DFT results

At the r²SCAN+rVV10//rev-vdW-DF2 level, N2 adsorbed on the Mo(110) surface at an ethylbenzene precoverage of 1.7 nm⁻² (1.75 nm² cell, PhEt: ethylbenzene) (remark: the same calculation in rev-vdW-DF2 missed its lab check on clean surfaces; the search may have missed a lower arrangement of the layer; the clean surface's cell may differ in width) shows a ΔE_ads relative to the clean surface (positive = weaker adsorption) of -0.05 eV.
According to optB88-vdW//rev-vdW-DF2, Rh(EtCp)(cod) adsorbed on Rh(211) precovered with 7.9 O per nm² (1.78 nm² cell, cod: 1,5-cyclooctadiene) (remark: the same calculation in rev-vdW-DF2 missed its lab check on clean surfaces; an adsorbate's ring lies on the surface, and has nearly left its metal; an adsorbed state may be short-lived; the clean surface was searched harder than the layer; it binds differently on the clean surface) has a ΔE_ads relative to the clean surface (positive = weaker adsorption) of 1.33 eV.
At the optB88-vdW//rev-vdW-DF2 level, (CH3)3CNH2/Ru(0001) precovered with tmm at a density of 2.9 nm⁻² (1.02 nm² cell, tmm: trimethylenemethane) (remark: the same calculation in rev-vdW-DF2 missed its lab check on clean surfaces; it binds differently on the clean surface) shows a ΔE_ads relative to the clean surface (positive = weaker adsorption) of 0.96 eV.
According to r²SCAN+rVV10//rev-vdW-DF2, CH3O on Ir(211) in the presence of preadsorbed Cp (1.6 × 10¹⁴ cm⁻²) (slab cell with a surface area of 1.82 nm²) (remark: the same calculation in rev-vdW-DF2 missed its lab check on clean surfaces; the clean surface's cell may differ in width) has a ΔE_ads relative to the clean surface (positive = weaker adsorption) of 0.14 eV.